compound, space group, theory, result, experiment
orthorhombic manganese bromide, Pnnm, r²SCAN+U+rVV10, formation enthalpy -1.2 eV per atom, MnBr2 (P-3m1): formation enthalpy -379.4 kJ/mol (298 K)
monoclinic Ba2SiTe4, P21/m, DFT (r2SCAN), calculated band gap 1.5 eV, -
hexagonal CoGaZr, P-62m, DFT (PBE), shear modulus G 62 GPa; modulus of elasticity in tension 164 GPa, -
trigonal Cl7SeV3, P3m1, r²SCAN+U+rVV10, calculated band gap 1.1 eV, -
rhombohedral Al3B4LaO12, R32, DFT (r2SCAN), formation enthalpy -3.1 eV per atom, -
orthorhombic C2LiN3Si4, Cmc21, DFT (r2SCAN), formation enthalpy -0.8 eV per atom, -
triclinic Mn2SSe2, P-1, DFT (r2SCAN), net spin moment 1.6 μB per atom, -
monoclinic strontium magnesium tungstate, C2/m, DFT (r2SCAN), atomic volume 12 Å³/atom, -
orthorhombic MgNa3O5P, Pna21, DFT (r2SCAN), net spin moment 0.0 μB per atom, -
hexagonal B4Hf2NNb, P63/mmc, "PBEsol, at 300 K with vibrations", PBEsol volume at 300 K including vibrational effects 10.01 Å³/atom, -
rhombohedral Ca2Ge2Ni3, R-3m, DFT (r2SCAN), calculated density 5.14 g/cm^3; energy above the lowest-energy combination of other phases 286 meV per atom; energy of cohesion 3.92 eV per atom; DOS at the Fermi level 0.57 per eV per atom, -
triclinic Cl2SSe4, P1, r²SCAN+rVV10, calculated minimum direct band gap 1.96 eV, -
monoclinic Co4Ge4Mg3Ti, Pm, DFT (r2SCAN), atomic volume 14 Å³/atom, -
tetragonal BeCN2, I-4m2, DD-r²SCANH, calculated band gap 6.3 eV, -
tetragonal cobalt(II) chloride, P42/nmc, r²SCAN+rVV10, formation enthalpy -1.0 eV per atom, "CoCl2 (CdCl2 type, R-3m): formation enthalpy -313 kJ/mol, or -1.08 eV/atom"
HfB2O5, P4/nbm, DFT (r2SCAN), high-frequency dielectric constant ε_∞ (r2SCAN) 3.42, -
double perovskite CaO6ReSr2, -, DFT (r2SCAN), current spin polarization along the optimal direction 0.0 %; largest altermagnetic splitting between spin-up and spin-down bands 0.00 eV; mean altermagnetic spin-splitting energy ⟨ΔE⟩ 0.000 eV; energy gain of the most stable altermagnetic configuration over the lowest non-altermagnetic one -20.4 meV per magnetic atom, -
Cs2ReOF4, P4/mmm, DFT (PBE), calculated density 4.98 g/cm^3; energy above the lowest-energy combination of other phases 58 meV per atom; energy of cohesion 4.44 eV per atom, -
LaHf2Zn9, R-3m, DFT (r2SCAN), calculated band gap 0.0 eV, -
orthorhombic F6RbScV, Imma, r²SCAN+rVV10, net spin moment 0.0 μB per atom, -
monoclinic Cs2S3Se2Sn2, C2/c, r²SCAN+rVV10, calculated band gap 1.2 eV, -
tetragonal N2SnSr, I-42d, DD-RSH-CAM with spin-orbit coupling, calculated E_g^dir − E_g (DD-RSH-CAM) 0.00 eV, -
monoclinic BeMgTe4Zn2, Pc, r²SCAN+rVV10, calculated density 5.03 g/cm^3; energy above the lowest-energy combination of other phases 27 meV per atom; energy of cohesion 3.00 eV per atom, -
hexagonal F3HgTl, P63mc, hybrid DFT (HSE06), calculated minimum direct band gap 3.58 eV; calculated density 6.29 g/cm^3; energy above the lowest-energy combination of other phases 82 meV per atom, -
tetragonal Be4Pt4Y, P4/nmm, DFT (r2SCAN), calculated density 12.43 g/cm^3; energy above the lowest-energy combination of other phases 12 meV per atom; energy of cohesion 5.58 eV per atom; DOS at the Fermi level 0.22 per eV per atom, -
rhombohedral Cl9Mo2Rb3, R3m, r²SCAN+rVV10, net spin moment 0.0 μB per atom, -
rhombohedral Li4MgP2, R-3m, DFT (r2SCAN), calculated band gap 1.1 eV, -
Li3Nd2ErSe2S4, P-3m1, DFT (r2SCAN), bulk elastic modulus 46 GPa, -
hexagonal ScZn2, P6/mmm, DFT (PBE), formation enthalpy -0.4 eV per atom, -
Lu2Ni2Sn, Cmmm, DFT (r2SCAN), shear modulus G 36 GPa; modulus of elasticity in tension 95 GPa, -
cubic Cs2Hg3Sn2, P-43m, DFT (PBE), net spin moment 0.0 μB per atom, -
cubic Rh7Sc4Si6, Im-3m, DFT (PBEsol), formation enthalpy -1.1 eV per atom, -